PBEsol gives Mg7ZnO8 (magnesium zinc oxide) (space group P2/m) a lattice parameter along the a axis of 5.165 Å, a lattice parameter b of 2.984 Å, a cell length c of 9.889 Å and a ∠(a, c) of the conventional cell of 100.0 degrees.